## cubic BaAuSi in No. 198
r2SCAN meta-GGA results
nearest-neighbour Au–Si distance: 2.47 Å
nearest-neighbour Ba–Si distance: 3.33 Å

## monoclinic Ti₂Pt₄Cu₃ in No. 12
r2SCAN meta-GGA results
nearest-neighbour Cu–Cu distance: 2.61 Å
nearest-neighbour Ti–Cu distance: 2.63 Å
nearest-neighbour Ti–Pt distance: 2.63 Å
nearest-neighbour Pt–Cu distance: 2.64 Å